Computed values

compound & symmetry & system & method & remark & result \\
\hline
Al$_{32}$Sb$_{16}$AsP$_{15}$ & I$\bar{4}$ & (121) surface & r2SCAN & - & γ$_{surf}$ 0.9 J/m² \\
Sc$_{2}$OsAl & P4/mmm & - & r2SCAN+rVV10 & - & ΔH$_{f}$ -0.6 eV atom⁻¹ \\
CdZn3Se4 & Pmn21 & (210) surface & r2SCAN+rVV10 & - & VBM depth below vacuum 5.9 eV \\
ScNiZn & Pnma & - & r2SCAN & - & cell volume per atom 15 Å^3/atom \\
BaDyFe$_{4}$O$_{7}$ & P1 & copper interstitial & r2SCAN+U & 4f moments left out & relaxation volume of one Cu interstitial 17.0 Å3; Cu-induced change in net cell magnetic moment (one atom added) -1 Bohr magnetons \\
Fe$_{12}$Rh & R$\bar{3}$ & - & r2SCAN & - & ΔH$_{f}$ 0.0 eV atom⁻¹ \\
inverse perovskite Yb$_{3}$SnO & - & - & r2SCAN+rVV10 & - & ΔH$_{f}$ -1.8 eV atom⁻¹ \\
ScIr$_{7}$ & Fm$\bar{3}$m & - & r2SCAN & - & density 19.86 g/cm3; decomposition energy (negative if stable) -60 meV/atom; cohesive energy 7.13 eV atom⁻¹; DOS at the Fermi level 0.62 per eV per atom \\
Cu2CdGeTe4 & I-42m & (001) surface & r2SCAN+rVV10 & may be polar & γ$_{surf}$ 0.9 J/m² \\
TiMn2Al5 & I4/mmm & temperature: 1600 & PET-OMat & - & thermal expansion anisotropy (α$_{max}$ − α$_{min}$ along the cell axes) from 300 K to 1600 K in MD with a universal potential 3.0 10⁻⁶/K \\
La$_{16}$VSi$_{11}$ & P$\bar{4}$ & - & PBEsol & - & cell volume per atom 27 Å^3/atom \\
Rb2Ag2HfSe4 & C222 & - & r2SCAN+rVV10 & - & density 5.52 g/cm3; decomposition energy (negative if stable) -3 meV/atom; cohesive energy 3.94 eV atom⁻¹ \\